First-principles data

When the (001) surface of arsenopyrite-type RuSbTe (P21/c) (12.1 Å film) is calculated with GGA-PBEsol, the E_vac − EF is 4.73 eV.